Calculated properties

Within r2SCAN+U+rVV10, CsFeCrCl6 (space group C2, #5) is found to have a m*_DOS (electrons) of 13 m₀, an electron effective density of states (Nc) at 300 K of 1.1e+21 cm^-3, a separation between the lowest conduction band and the next one of the same spin of 0.01 eV, a hole eff. mass of 28 m₀, an effective hole mass for density of states calculations of 14 m₀ and a 300 K effective density of valence-band states N_V of 1.3e+21 cm^-3.
Within r2SCAN, YIn(AsO4)2 (space group I-4m2) is found to have a m*_DOS (electrons) of 0.37 m₀, an electron effective density of states (Nc) at 300 K of 5.6e+18 cm^-3, an energy offset of the second conduction band from the first of 2.83 eV, a hole eff. mass of 3.3 m₀, an effective hole mass for density of states calculations of 5.6 m₀ and a 300 K effective density of valence-band states N_V of 3.4e+20 cm^-3.
Within r2SCAN, SrPdO3 (space group Pnma, #62) is found to have a m*_DOS (electrons) of 8.0 m₀, an electron effective density of states (Nc) at 300 K of 5.7e+20 cm^-3, an energy offset of the second conduction band from the first of 0.00 eV, a hole eff. mass of 3.1 m₀, an effective hole mass for density of states calculations of 8.3 m₀ and a 300 K effective density of valence-band states N_V of 6.1e+20 cm^-3.
PmDyV2O8 (space group I-4m2, #119) was studied in r2SCAN, where its m*_DOS (electrons) equals 1.2 m₀, its electron effective density of states (Nc) at 300 K equals 3.2e+19 cm^-3, its energy offset of the second conduction band from the first equals 0.64 eV, its hole eff. mass equals 4.3 m₀, its effective hole mass for density of states calculations equals 6.9 m₀ and its 300 K effective density of valence-band states N_V equals 4.5e+20 cm^-3.